Compound	Space group	Case	Method	Remark	Result
thiophene adsorbed on α-cristobalite SiO2(101) with 4.9 single silanols per nm²	-	coverage 0.61 per nm², intact	ωB97M-V//r2SCAN+rVV10	the same calculation in r2SCAN+rVV10 missed its lab check	E_ad (negative values indicate attraction to the surface) -0.56 eV
Cl substituting for Ti at the coincidence interface of C54 TiSi2(001) with Ti-terminated TiN(111)	-	one solute atom per 1.38 nm², matched at 7:19 surface cells, rotated by 4.2°, TiN strained by -3.1% and -3.6%, with a the shortest axis and c the longest	DFT-PBEsol	the same calculation in r2SCAN missed its lab check; an idealized interface, with no sites tried inside the TiN; the host has moments that may be an artifact; the interface was relaxed in a higher electronic state; the conductor would break within itself first	solute-induced change in the work of separation per solute atom in the Rice-Wang model, solute on the TiN side after fracture (negative = embrittling) -4.02 eV
monoclinic (P21/c) Hf0.5Zr0.5O2 with Ni on 9.38% of the cation sites and compensating vacancies on 4.69% of the O sites	-	stress-free, one quasi-random Zr15Hf14Ni3O61 cell	r2SCAN+rVV10	not checked against measurements	ΔE relative to the polar Pca2_1 phase -26.7 meV per formula unit
gas-phase dissociation MoO2Cl(NEtMe)⁻ → MoO2Cl⁻ + NEtMe	-	-	ωB97M-V//ωB97X-D3(BJ)	not checked against measurements; a ground state's spin is unsure	fragmentation energy at 0 K 2.76 eV
bixbyite indium sesquioxide	Ia3̄	Ir incorporated on the In sublattice, on the 8a site with 6 O neighbours at a mean 2.18 Å	DD-RSH-CAM	a lower state may be missing	ZPL (e⁻ capture at q = +2) 1.87 eV; structural relaxation energy after a defect of charge +2 captures an electron 0.85 eV; mean energy of the phonons coupled to electron capture by a center of charge +2 72 meV; lower limit of the Huang-Rhys parameter for electron capture at q = +2 11.8; classical energy barrier to non-radiative electron capture by the defect in charge state +2 0.31 eV; photoluminescence peak energy for radiative recombination of a conduction-band electron with the defect in charge state +2 1.02 eV
H_i near the SiO₂/4H-SiC interface on the polar c-plane faces	-	4.1 Å into the amorphous SiO2 from interface 2, the C face, (000-1), of 4H-SiC against SiO2, bonded to 1 O at charge +1, bonded to 1 Si at charge -1	hybrid DFT (HSE06)	one site in one model; this method missed its lab check	trap energy E_T − E_V for the +1/-1 transition, with E_V of 4H-SiC 2.63 eV; +1/-1 defect level measured down from the conduction-band bottom of 4H-SiC 0.51 eV; (+1/-1) charge transition level above the VBM of amorphous SiO₂ 4.83 eV; depth of the (+1/-1) defect level below the conduction band edge of amorphous SiO₂ 2.65 eV
Σ11 (113)[1-10] symmetric tilt grain boundary in fcc Cu	-	pulled along its normal at 0 K with the lateral lattice held, 22-site bicrystal 2.5 Å across at its narrowest with boundaries 12 Å apart, 450 eV cutoff, strain counted from the clean bicrystal's length	DFT (r2SCAN)	-	distance between the Cu-Cu neighbours that the load stretches most (at 0% strain) 2.39 Å; largest void radius r_void to the nearest atomic center at ε = 0% 1.9 angstrom
HF* + O* → OH* + F* on Co(0001)	-	-	optB88-vdW//rev-vdW-DF2	the same calculation in rev-vdW-DF2 missed its lab check; a lower minimum lies just before the saddle; the top lies below the separated reactants or products	E_act vs. separately adsorbed reactants -0.16 eV